Q: What does r²SCAN give for S on O's site next to S on O's site in monoclinic HfO2 in P21/c (charge 0, on the O site with 3 Hf at 2.04 to 2.14 Å)?
A: The Bader effective charge of an individual Hf atom at a distance of 1.9 Å from the defect center is 2.44 e, the Bader effective charge of an individual O atom at a distance of 2.4 Å from the defect center is -1.29 e, the Bader effective charge of an individual O atom at a distance of 2.6 Å from the defect center is -1.34 e, the Bader effective charge of an individual Hf atom at a distance of 2.7 Å from the defect center is 2.56 e, the Bader effective charge of an individual Hf atom at a distance of 2.8 Å from the defect center is 2.58 e and the Bader effective charge of an individual O atom at a distance of 3.0 Å from the defect center is -1.35 e.